DFT results

Compound; Space group; Method; ΔEf [eV/atom]
monoclinic BaHg2BiSb; P21/m, monoclinic; PBEsol; -0.44